First-principles data

[r2SCAN meta-GGA] germanium dangling bond back-bonded to three germanium atoms near the interface of GeO2 with Ge(001), 1.5 Å into the Ge from interface 2, total charge 0, reaction: Ge• + NH3 → Ge-NH2 + H (remark: one path at one site in one model; the bonds that change differ from those named; the released atom ends up bonded, not free; not checked against measurements): forward energy barrier = 1.34 eV
[r2SCAN meta-GGA] V_O centre in the near-interface region of the SiO2/4H-SiC(11-20) system, 3.2 Å into the amorphous SiO2 from interface 1, total charge 0, reaction: Si-Si + H2 → Si-H + H-Si (remark: one path at one site in one model; may include a change elsewhere in the stack; not checked against measurements): forward energy barrier = 2.63 eV, backward barrier = 2.70 eV, energy change of the reaction (products minus reactants) = -0.07 eV
[HISS] SiO2 layer on Si(001), Si dangling bond (backed by three Si, a model of the Pb1 centre) near the interface, 0.6 Å into the Si from interface 2, total charge 0, reaction: Si-H + H2S → Si-SH + H2 (remark: one path at one site in one model; the reactants have a lower arrangement; not checked against measurements): forward energy barrier = 1.71 eV, energy change of the reaction (products minus reactants) = -0.41 eV
[r2SCAN meta-GGA] a Si dangling bond (backed by two Si and one O) near the interface of HfSiO4 on Si(001), 0.7 Å into the Si from interface 1, the upper (001) face of Si against HfSiO4, total charge +1, reaction: Si-H + H in a bond of the channel → bare Si + H2 (remark: one path at one site in one model; the reactants have a lower arrangement; the same calculation in HSE06 missed its lab check): forward energy barrier = 0.92 eV, energy change of the reaction (products minus reactants) = 0.27 eV